compound & space group & method & remark & result \\
\hline
ordered Tl8Al0.5Ga0.5 & No. 12 & HSE06 & - & E_form 0.1 eV per atom \\
L21 FeCo2Ge & - & r²SCAN & doubtful & spin polarization near the Fermi level 23.89 % \\